Computed values

Crystal & Symmetry & System & experiment & Method & Remark & Result \\
\hline
t-ZrO$_{2}$ & - & at 8 GPa & - & PBEsol & - & effective mass of electrons 0.72 m0 \\
AlCo$_{4}$SiO$_{8}$ & No. 216 & +1.2% uniaxial strain along [111] & - & PBE & - & density of states within about 0.4 eV of the Fermi energy 0.587 states/eV per atom; spin polarization ratio near the Fermi energy -88.75 %; largest local magnetic moment (spin contribution) 2.623 μ_B; strain energy 0.856 meV atom⁻¹; applied uniaxial stress (σ > 0 for tension) 2.352 GPa \\
perovskite AlTi$_{3}$N & - & - & - & PBEsol & - & atomic volume 13.7 Å³ per atom \\
KNa3In2Al2 & P-4m2 & -0.5% uniaxial strain along [110] & - & PBE+D3 & - & density of states within about 0.2 eV of the Fermi energy 0.197 states/eV per atom \\
Zn4Te2SSe & Amm2 & at 4 GPa & - & PBEsol & - & effective mass of electrons 0.13 m0 \\
Ga$_{2}$PAs & No. 8 & -3% biaxial strain in the (100) plane & - & PBEsol & - & effective mass of electrons 0.34 m0 \\
AlIn$_{3}$P$_{4}$ & No. 215 & +2.4% biaxial strain in the (001) plane & - & r2SCAN+D3(BJ)-ATM & - & min. optical phonon freq. at Γ (imag. as negative) 70.83 1/cm; average ε$_{∞}$ 9.036 \\
TiHfGe$_{2}$ & No. 51 & +1.5% biaxial strain in the (001) plane & - & PBE & - & longest Hf bond length in the first coordination shell 2.743 angstrom; (001) out-of-plane strain -1.763 % \\
cubic Laves phase SrPd2 & Fd-3m & - & - & PBE & without LO-TO splitting & highest optical phonon frequency at Γ 210 1/cm \\
ZrS2 & - & sheet, +1% biaxial strain in its plane & - & GFN1-xTB (tight binding) & - & strain energy 1.656 meV atom⁻¹; average in-plane stress (tensile positive) 0.629 N/m \\
WSO$_{6}$ & - & isolated sheet & - & PBEsol & - & mean nearest-neighbour (NN) spacing 1.650 angstrom; thickness t measured between outermost atomic centres 7.853 angstrom; cell length a 3.117 angstrom; b-axis length 3.919 angstrom; mean bond length between the S site and its 5 nearest neighbours 1.926 angstrom \\
MgAgBO$_{3}$ & No. 194 & - & - & MACE-MPA-0 (machine-learned potential) & - & min. optical phonon freq. at Γ (imag. as negative) -147.2 1/cm \\
Ru$_{2}$EuBP & No. 63 & - & - & PBE+U & - & magnetization M 1.36 Bohr magnetons per atom \\
MnCo3 & C2/m & - & - & PBEsol & doubtful: it includes the strain energy of another functional's geometry & formation energy per atom 0.10 eV atom⁻¹ \\
GeS & No. 160 & - & GeS (alpha-SnS type, Pnma): bulk modulus 40.7 GPa & PBE & - & K$_{0}$ 39 GPa \\
PbO & - & sheet, on the lattice of SnO & - & HSE06 & - & ionisation energy 5.47 eV \\